Simulation summary

crystal & space group & case & theory & remark & result \\
\hline
rhombohedral Sr8InN4 & R-3m & - & PBEsol & - & volume per atom 30.3 Å3/atom \\
hexagonal AgCu3Au3In & P-6m2 & - & WC & - & density of states N(E) averaged over approximately EF ± 0.2 eV 0.233 states/eV per atom \\
rhombohedral Y3TiO6 & R3 & - & LDA & doubtful: it includes the strain energy of another functional's geometry & formation energy -3.64 eV/atom \\
orthorhombic Al3In3P2N3Sb & Pmm2 & - & PET-OMAD-S (machine-learned potential) & - & Hill shear modulus 34.21 GPa; VRH Young's modulus 91.77 GPa; Hill-averaged Poisson ratio 0.341; polycrystalline longitudinal sound velocity 5.357 km/s; S-wave velocity of the polycrystalline material 2.630 km/s; Debye characteristic temperature from elastic data 334.2 K \\
orthorhombic Fe2TlO3 & Cmcm & - & PBEsol & - & formation energy -0.85 eV/atom \\
tetragonal LaCoC2 & P41 & in the unit cell of LaRuC2 & r2SCAN & - & average nearest-neighbor distance ⟨dNN⟩ 1.908 Å; mean distance between the cobalt site and the 4 closest atoms 2.082 Å \\
monoclinic Hf3Mo4N7 & C2/m & - & r²SCAN+SOC & doubtful: it includes the strain energy of another functional's geometry & formation energy -0.99 eV/atom \\
trigonal ordered Ge0.4Sn0.6S1.2Se0.8 & P3m1 & in the unit cell of Ti2Sn3S6Se4 & GLLB-SC & - & computed E_gap 0.57 eV \\
orthorhombic Nb2TaVGe2 & Immm & in the unit cell of Hf2TaVGe2 & HSE06 & - & computed E_gap 0.00 eV \\
monoclinic Zn3AsCl3 & Pm & - & LDA & - & effective mass of electrons 0.20 m0 \\
rhombohedral Nb4W2CoNi & R-3m & - & LDA & - & computed E_gap 0.00 eV \\
trigonal FeCoCd & P3m1 & - & SOGGA11 & - & computed E_gap 0.00 eV \\
La2RhIn4Ge2 & I4/mmm & - & rMS-RPBEl & - & density of states N(E) averaged over approximately EF ± 0.2 eV 0.413 states/eV per atom \\
monoclinic Ag2CdSiS2Se2 & C2 & uniaxially strained by -0.8% along [010] & r²SCAN+D3(BJ) & - & orientationally averaged effective hole mass (harmonic average) 1.034 m0 \\
C12H20CoN2O12 & C2/m & - & vdW-DF-C09 & - & maximum spin magnetic moment on a single atom 2.651 μB \\
HfRhGa & P-62m & - & optB88-vdW & - & formation energy -0.82 eV/atom \\